Task: estimate the PBEsol result for the lanthanum nickel phosphide LaNi$_{2}$P$_{2}$ (#139) (P = 6 GPa).
Answer: density of states within about 0.2 eV of the Fermi energy 0.357 states/eV per atom

Q: What does r2SCAN give for the Ti-Ta-Nb-Ru compound Ti$_{2}$TaNbRu$_{4}$ (#123)?
A: The density of states within about 0.2 eV of the Fermi energy is 0.904 states/eV per atom.

Q: What does HSE06 give for cubic Laves phase NbCr$_{2}$ (+1.5% equibiaxial strain in (001), other strain components zero)?
A: The density of states within about 0.2 eV of the Fermi energy is 0.580 states/eV per atom, the energy difference ΔE with respect to the unstrained lattice is 9.939 meV/atom and the average in-plane stress (tensile positive) is 7.407 GPa.

Task: estimate the LDA result for the La-Ti-Pt-Zn compound LaTiPt$_{2}$Zn (#119) (biaxial ε$_{∥}$ = +2.25%, (100) plane).
Answer: density of states within about 0.2 eV of the Fermi energy 1.034 states/eV per atom

Task: estimate the r2SCAN result for the sodium barium titanium oxide NaBaTi$_{2}$O$_{6}$ (#123).
Answer: density of states within about 0.2 eV of the Fermi energy 0.494 states/eV per atom

Q: What does revTPSS give for the Nb-Ru-Rh-Al compound NbRu$_{2}$RhAl$_{2}$ (#99)?
A: The density of states within about 0.2 eV of the Fermi energy is 0.491 states/eV per atom.

Q: What does PBEsol give for the Lu-Zn-Ga compound LuZnGa$_{2}$ (#123)?
A: The density of states within about 0.2 eV of the Fermi energy is 0.264 states/eV per atom, the mean Fermi velocity ⟨v$_{F}$⟩ is 9.250 10⁵ m/s, the modulus of rigidity (Hill average) is 60.22 GPa, the E$_{VRH}$ is 146.1 GPa, the elastic constant C$_{11}$ is 151.6 GPa and the elastic constant C$_{12}$ is 47.49 GPa.

Task: estimate the LAK result for the Ru-Pd compound Ru$_{7}$Pd (#229) (cell parameters taken from Fe$_{7}$Pd).
Answer: density of states within about 0.2 eV of the Fermi energy 1.674 states/eV per atom